| compound | space group | functional | result |
|---|---|---|---|
| Tl2PBi | I-42d | DFT (r2SCAN) | mass density 7.979 g/cm3; avg. NN distance rNN 2.728 Å; a-axis length 6.506 Å; c-axis length 12.76 Å; average distance between Tl and its 4 nearest neighbours 2.808 Å |
| Na2HgBi | Cmcm | DFT (PBEsol) | mass density 6.778 g/cm3; avg. NN distance rNN 3.117 Å; a-axis length 9.300 Å; b lattice parameter 8.366 Å; c-axis length 5.738 Å; average distance from the Hg site to its 4 nearest neighbors 2.988 Å |
| NaLi2SeCl | I4mm | hybrid DFT (HSE06) | mass density 2.152 g/cm3; avg. NN distance rNN 2.552 Å; a-axis length 4.074 Å; c-axis length 14.07 Å; average distance from the Na site to its 20 nearest neighbors 3.876 Å |
| PdNb2Se6 | C2/m | r²SCAN+rVV10 | mass density 6.365 g/cm3; avg. NN distance rNN 2.528 Å; a-axis length 12.60 Å; b lattice parameter 3.386 Å; c-axis length 10.47 Å; angle between the a and c axes of the conventional cell 116.5 ° |